{"formula": "CoCr₂GeO₆", "sg": "R3, rhombohedral", "xc": "r²SCAN+U", "local magnetic moment on Co [μB]": -2.54}
{"formula": "BaNpHfO6", "sg": "P-31c", "xc": "r²SCAN+U", "local magnetic moment on Np [μB]": 1.06, "local magnetic moment on O [μB]": -0.05}
{"formula": "HfTiCu2", "sg": "Pmmn", "xc": "DFT (r2SCAN)", "local magnetic moment on Hf [μB]": 0.17, "local magnetic moment on Ti [μB]": 0.79, "local magnetic moment on Cu [μB]": 0.06}
{"formula": "LaFeGe₃", "sg": "I4mm, tetragonal", "xc": "DFT (r2SCAN)", "local magnetic moment on La [μB]": -0.09, "local magnetic moment on Fe [μB]": 1.71}